Computed values

Cs8S2TeSe in C2/m, #12 by MACE-MPA-0 (machine-learned potential) => formation energy per atom -1.0 eV per atom
Sr2NiCu3Si2 in P3m1 by HSE06 hybrid DFT => density of electronic states g(E) within roughly 0.2 eV on either side of the Fermi level 0.309 states/eV per atom
Sc5ZrIn4(110) surface in P4/mmm, #123, 9.3 Å thick film by r2SCAN meta-GGA => density of electronic states g(E) within roughly 0.2 eV on either side of the Fermi level 0.769 states/eV per atom
Sc10Sb3Te3 in P-62m, #189, Cl_Te, substituted fraction x = 1/6 by OFR2 => substitutional energy 1.0 eV